Simulation summary

Formula & Case & Functional & Remark & Result \\
\hline
α-cristobalite SiO2(101) with 2.4 OSiMe3 and 2.4 OH per nm² & C atom (bonded to 3 H and C; one of 2 alike) of intact adsorbed AlMe2(OiPr), coverage 0.61 per nm² & PBEsol ΔSCF on r2SCAN+rVV10 geometries & not checked against measurements; one of several forms of this termination & shift in carbon 1s binding energy from that of carbon bonded to 3 H and one C in gaseous dimethylaluminium isopropoxide -1.36 eV \\
amorphous HfO2 with 6.7 OH per nm² & C atom (bonded to 3 H and Si; one of 3 alike) of intact adsorbed SiHMe3, coverage 0.84 per nm² & PBEsol ΔSCF on r2SCAN+rVV10 geometries & not checked against measurements; one small patch, and a learned potential made the glass & core-level C 1s binding-energy shift (relative to C bonded to 3 H and Si in gaseous SiHMe3) -0.95 eV \\
Mo(110) surface with a 1/2 ML (2×1) oxygen overlayer in threefold sites & C atom (bonded to H and 2 C; one of 3 alike) of intact adsorbed pyridine, coverage = 0.89/nm2 & r2SCAN ΔSCF on r2SCAN+rVV10 geometries & not checked against measurements & core-level C 1s binding-energy shift (relative to C bonded to H and 2 C in gaseous pyridine, 1.39 and 1.39 Å from its heavy neighbours, after adding the adsorbate-free surface's work function) -0.92 eV; initial-state part of the C 1s shift (relative to C bonded to H and 2 C in gaseous pyridine, 1.39 and 1.39 Å from its heavy neighbours, after adding the adsorbate-free surface's work function) 1.72 eV; final-state (screening) part of the C 1s shift (relative to C bonded to H and 2 C in gaseous pyridine, 1.39 and 1.39 Å from its heavy neighbours, after adding the adsorbate-free surface's work function) -2.64 eV \\
amorphous Al$_2$O$_3$ surface at a coverage of 7.2 OH per nm² & C atom (bonded to 3 H and C) of intact adsorbed HNEtMe, coverage = 0.90/nm2 & HSE06 ΔSCF on r2SCAN+rVV10 geometries & not checked against measurements; one small patch, and a learned potential made the glass; the surface is metastable, as it has a lower form & core-level C 1s binding-energy shift (relative to C bonded to 3 H and C in gaseous HNEtMe) 0.06 eV \\
Si(100)-(2×1), with one OH and one H on each dimer, and every OH on the same side of the row & C atom (in C2H4O; bonded to H, O and C, and to Si of the surface) of reacted MeCHO (inserted into a surface Si-Si bond), coverage 0.85 per nm² & PBEsol ΔSCF on r2SCAN+rVV10 geometries & not checked against measurements; other products may be lower & core-level C 1s binding-energy shift (relative to C bonded to H, O and C in gaseous MeCHO) -3.79 eV \\
H-covered Ru(0001) (θ = 1 ML, fcc sites) & C atom (in C10H31N5Ta, which has no bond to the surface; bonded to 3 H and N; one of 10 alike) of reacted Ta(NMe2)5 (turned into C10H31N5Ta (with H from the slab, with no bond to the surface)), coverage = 0.99/nm2 & r2SCAN ΔSCF on r2SCAN+rVV10 geometries & not checked against measurements; other products may be lower; the hole is probably overscreened in this small cell; a charge-transfer final state, so the main line may lie higher & C 1s XPS chemical shift vs. C bonded to 3 H and N in gas-phase Ta[N(CH3)2]5 (adsorbate-free surface work function added) 0.77 eV; final-state (screening) part of the C 1s shift (relative to C bonded to 3 H and N in gaseous Ta(NMe2)5, after adding the adsorbate-free surface's work function) -1.60 eV \\